Calculated properties

formula  symmetry  system  functional  remark  result
rhombohedral Zn₂GeO₄  -  -  optB88-vdW  doubtful: it includes the strain energy of another functional's geometry  formation energy -1.68 eV/atom
YErNi6Si4  P6/mmm  -  PET-OMat-S (machine-learned potential)  not the ground state  elastic constant C44 81.51 GPa; highest zone-centre vibration of the computed cell 431.6 cm⁻¹; energy of mixing from YNi3Si2 and ErNi3Si2 in the P6/mmm structure 0.171 meV/atom; Poisson's ratio (Hill average) 0.286; longitudinal speed of sound in a polycrystal 5.926 km/s; transverse speed of sound in a polycrystal 3.244 km/s
Y₂ScZr₃N₆  C2/m  (0 1 0) surface, slab thickness = 4.9 Å  r²SCAN  -  surface energy 2.66 J/m2
HMnCl3  -  sheet  HSE  -  ionization potential 7.41 eV
Rh4Ni  R-3m  -  r²SCAN  -  elastic constant C13 139.3 GPa; elastic constant C33 489.8 GPa; elastic constant C44 129.3 GPa; largest spin moment on one atom 0.882 μB; Poisson's ratio (Hill average) 0.264; longitudinal speed of sound in a polycrystal 6.225 km/s
LuScHfO₅  Cmc2₁  N_O defect (site 2 of 5), substitution level 1/20  DSH  -  computed gap between filled and empty levels 3.718 eV; net spin moment of the cell 1 μB; largest spin moment on one atom 0.724 μB
La4H8BrCl3  Pm  -  vdW-DF-cx  -  computed band gap 2.14 eV
MgCd₃STe₃  R3m  -  SCAN+rVV10  doubtful: it includes the strain energy of another functional's geometry  formation energy -0.62 eV/atom
InAuAs₂  C2/m  (0 1 0) surface, slab thickness = 3.7 Å  MACE-MPA-0 (machine-learned potential)  -  surface energy 0.37 J/m2
MgZn₃O₄  Pmc2₁  P_O defect (site 3 of 4), substitution level 1/16  mBEEF  doubtful  net spin moment of the cell 1 μB
MgCu₅  R32  neutral Nᵢ defect, in the magnesium-rich limit, using a cell of 24 atoms  PET-OMat-S (machine-learned potential)  -  formation energy 1.06 eV
Sr₂SnS₃  C2/c  (0 0 1) surface, slab thickness = 4.0 Å  GGA-PBEsol  -  electron affinity 2.90 eV